{"formula": "trigonal SiSn", "sg": "P-3m1", "case": "+1% uniaxial strain along [11-20]", "xc": "evGW@r2SCAN", "remark": "doubtful", "computed band gap [eV]": 0.7}
{"formula": "MgPb3Sn2Se6", "sg": "P3m1", "case": "+2% uniaxial strain along [11-20]", "xc": "GGA-PBEsol", "computed band gap [eV]": 0.0}
{"formula": "hexagonal AuHf4GeC2", "sg": "P-6m2", "case": "-3% biaxial strain in the (0001) plane", "xc": "rev-vdW-DF2", "computed band gap [eV]": 0.0}
{"formula": "Hg4ZnSeTe4", "sg": "R3m", "case": "+1% uniaxial strain along [0001]", "xc": "HSE06", "computed band gap [eV]": 0.0}
{"formula": "tetragonal AuFeY2", "sg": "P4/mmm", "case": "-0.75% biaxial strain in the (001) plane", "xc": "HSE06", "computed band gap [eV]": 0.0}
{"formula": "Fe2Pt3Ni2", "sg": "Cm", "case": "-3% biaxial strain in the (010) plane", "xc": "PBEsol+DMFT", "computed band gap [eV]": 0.0}
{"formula": "hexagonal AuLaSb", "sg": "P6_3/mmc", "xc": "HSE06", "computed band gap [eV]": 0.0}
{"formula": "monoclinic B3AlN3Sb", "sg": "Pm", "xc": "optB88-vdW", "computed band gap [eV]": 0.0}
{"formula": "monoclinic GeCl3F3Si", "sg": "C2/m", "case": "at 3 GPa", "xc": "LDA", "computed band gap [eV]": 4.6}
{"formula": "monoclinic C18H16S2", "sg": "P2_1/c", "case": "at 4.5 GPa", "xc": "HSEsol", "computed band gap [eV]": 3.1}
{"formula": "orthorhombic Os2BC3", "sg": "Fmm2", "xc": "LDA", "computed band gap [eV]": 0.0}
{"formula": "monoclinic CoFe4Se8", "sg": "C2/m", "xc": "HSE06", "computed band gap [eV]": 0.0}
{"formula": "hexagonal PbCuSc", "sg": "P-62m", "case": "+1.6% biaxial strain in the (10-10) plane", "xc": "TASK", "computed band gap [eV]": 0.0}
{"formula": "orthorhombic Ti4Bi2NaCsO12", "sg": "Amm2", "case": "-1.5% biaxial strain in the (001) plane", "xc": "HSE06", "computed band gap [eV]": 4.1}
{"formula": "PbS2", "sg": "Fm-3m", "xc": "WC", "computed band gap [eV]": 0.0}
{"formula": "gamma-lead tetragermanate", "case": "+3.6% uniaxial strain along [100], other dimensions held", "xc": "LAK", "computed band gap [eV]": 4.2}
{"formula": "monoclinic Ti2FeSi2", "sg": "C2/m", "case": "-3% biaxial strain in the (001) plane", "xc": "HSE06", "computed band gap [eV]": 0.0}
{"formula": "monoclinic C5H4N2O2", "sg": "P2_1/m", "case": "at 3 GPa", "xc": "HISS", "computed band gap [eV]": 4.7}
{"formula": "cubic NiCo", "sg": "Pm-3m", "xc": "LAK", "computed band gap [eV]": 0.0}
{"formula": "HfZrTiTe6", "sg": "Cm", "case": "+2% uniaxial strain along [010]", "xc": "HSE06+D3(BJ)", "computed band gap [eV]": 0.0}
{"formula": "Fe3Co3PdNi5", "sg": "Pmm2", "case": "at 12 GPa", "xc": "PBEsol+DMFT", "computed band gap [eV]": 0.0}
{"formula": "orthorhombic MgGeP2 (magnesium germanium diphosphide)", "sg": "Fdd2", "xc": "HSE06", "computed band gap [eV]": 2.1, "experimental value": "MgGeP2 (sphalerite, F-43m): band gap 2.0 eV"}
{"formula": "Mg4Se3S", "sg": "P-43m", "xc": "GAM", "computed band gap [eV]": 2.7}
{"formula": "monoclinic FeAg2SiS4", "sg": "Pc", "case": "spins up-up-down-down", "xc": "LDA", "computed band gap [eV]": 0.0}
{"formula": "orthorhombic Si4Ge3Sn", "sg": "Amm2", "case": "at 2 GPa", "xc": "GGA-PBEsol", "computed band gap [eV]": 0.0}
{"formula": "rhombohedral RuTiO3", "sg": "R3c", "xc": "HSE06", "computed band gap [eV]": 1.4}
{"formula": "Co3CuSe4S4", "sg": "C2/m", "case": "+4.5% shear strain between [010] and [100]", "xc": "LDA", "computed band gap [eV]": 0.0}
{"formula": "tetragonal ScLuSb", "sg": "I4/mmm", "xc": "GGA-PBEsol", "computed band gap [eV]": 0.0}
{"formula": "orthorhombic AlIn2Sb3", "sg": "Cmmm", "xc": "HSE06", "computed band gap [eV]": 0.0}
{"formula": "V2ZrTaW4Si4", "sg": "Amm2", "xc": "r2SCAN+SOC", "computed band gap [eV]": 0.0}
{"formula": "ZrIn3", "sg": "I4/mmm", "xc": "r²SCAN", "computed band gap [eV]": 0.0}
{"formula": "tetragonal Bi4Pd4TiZrMg2", "sg": "I-4", "xc": "HSE06", "computed band gap [eV]": 0.0}